tetragonal ZnCdMg2O4 (P-4m2), uniaxially strained by +0.5% along [001] by r2SCAN -> ⟨ε⊥⟩ -0.216 %
anti-CdI2-type dititanium monoxide, uniaxially strained by -1% along [1-100] by SevenNet-l3i5 (machine-learned potential) (remark: without LO-TO splitting) -> ω_max(Γ) 390 cm^-1
monoclinic Sr3NF3 (P21/m) by HSE06 -> theoretical smallest direct gap 2.751 eV
orthorhombic BiSnCaBa (Pmmm) by PBEsol+D3 -> DOS within ~0.4 eV of EF 0.534 states/eV per atom
tetragonal SnCaS2 (P4/mmm) by WC -> lowest optical phonon frequency at Γ (imaginary shown as negative) 67.64 cm^-1
triclinic Au2SbAsS4 (P1), (010) biaxial strain, ε = -1% by r2SCAN -> longest S–X distance (X = first-shell neighbor) 2.752 Å, lattice strain perpendicular to the (010) planes 0.842 %
orthorhombic Zn2Cd2S3Se (Amm2) by LDA -> mh* (harmonic average over directions) 0.258 m0
rhombohedral NaSbTe2 (R-3m) by PET-OMat-S (machine-learned potential) -> V/N 32.4 Å3/atom
orthorhombic ZrSc2S4 (Cmmm) by HSE06 -> lowest optical phonon frequency at Γ (imaginary shown as negative) 114.8 cm^-1
rhombohedral Cs3AsS3 (R3m) by r2SCAN -> lowest optical phonon frequency at Γ (imaginary shown as negative) 39.85 cm^-1, relative permittivity εr (electronic contribution, averaged over directions) 3.708, zero-frequency electronic refractive index (directional average) 1.926, birefringence (ne − no) -0.105
monoclinic Mg5CaSe6 (C2/m) by r2SCAN -> unit-cell parameter a 6.804 Å, b lattice parameter 11.79 Å, c-axis lattice parameter 6.800 Å, ρ 4.103 g/cm³, mean nearest-neighbour distance 2.712 Å, conventional unit cell angle β 109.5 °
orthorhombic Li2KSb (Amm2) by HSE06 (remark: doubtful) -> mh* (harmonic average over directions) 0.404 m0
orthorhombic SnSi3O8 (Cmmm), in the GeSi3O8 lattice by HSE06 -> theoretical smallest direct gap 6.698 eV
Nb2P3 (P-6m2) by WC -> DOS within ~0.2 eV of EF 0.720 states/eV per atom
α-MgCl2 (R-3m), +1.8% shear strain between [1-100] and [11-20] by rVV10 (remark: without LO-TO splitting) -> ω_max(Γ) 334 cm^-1
orthorhombic niobium hemicarbide (Pnnm) by r2SCAN -> V/N 14.0 Å3/atom
monoclinic B4N3P (Pm) by PET-MAD-S 1.6+D3(BJ) (machine-learned potential) -> lowest optical phonon frequency at Γ (imaginary shown as negative) 322.0 cm^-1
Ca2Rh3P (R-3m) by PBEsol -> bulk elastic modulus 138 GPa
tetragonal AlZn2La3 (P4/mmm) by HSE06 -> DOS within ~0.4 eV of EF 0.749 states/eV per atom, highest Gamma-point phonon wavenumber of the calculated cell 223.5 cm^-1
tetragonal AlRh3 (I4/mmm) by HSE06 -> theoretical band-gap energy 0.00 eV
tetragonal AlAuSiSe4 (I-4) by PBEsol -> εs 11.8
cubic Ni7Ge (Fm-3m), (001) biaxial strain, ε∥ = +3.6%, ε⊥ = 0 by optB88-vdW -> DOS within ~0.2 eV of EF 1.392 states/eV per atom, spin polarization ratio near the Fermi energy -64.40 %, largest single-site spin moment (m_max) 0.553 μB
rhombohedral AlTiO3 (R-3), (0001) biaxial strain, ε = +0.5% by r2SCAN -> DOS within ~0.2 eV of EF 0.395 states/eV per atom, spin polarization ratio near the Fermi energy 100 %, largest single-site spin moment (m_max) 0.733 μB, strain energy per atom 0.693 meV per atom, direction-averaged in-plane stress σip (positive for tension) 2.248 GPa
trigonal Cu2LuLaO4 (P-3m1) by mBEEF -> ΔEf -2.53 eV/atom